Calculated properties

the chromium aluminum niobium selenide Cr₂AlNbSe₆ (space group R3, No. 146) was studied in HSE06, where its calculated band gap equals 0.0 eV.
the tantalum ruthenium sulfide TaRuS₄ (space group P2₁/c, No. 14) (at 10 GPa) was studied in GGA-PBE, where its volume equals 16 Å³ per atom.
ordered Sn₀.₂₅Ge₀.₂₅Si₀.₅O₂ (space group Immm, No. 71) was studied in rSCAN, where its hole mass (harmonic mean over directions) equals 1.335 m_e.
Within HSE06@PBE, the yttrium aluminum oxide YAlO₃ (space group R32, No. 155) is found to have a calculated smallest direct gap of 6.164 eV.